Calculated properties

When orthorhombic Bi2 O6 Te1(0 0 1) surface [Cmce, #64] (half a plane of O termination above O, from the bulk band edges) is calculated with HSE06, the electron affinity is 4.97 eV. We ran r2SCAN on hexagonal C3 Ga1 Zr4(10-10) surface [P6_3/mmc, #194] (Ga (out of Zr2GaC2) termination above 2 Zr (out of Zr4C2), 2 C (out of Zr2GaC2), Zr2Ga (out of Zr2GaC2), Zr2C2 (out of Zr4C2), Zr2C2 (out of Zr2GaC2) and Zr2GaC2) and found that its outer atoms move out from slab middle (Ga) is -0.61 Å.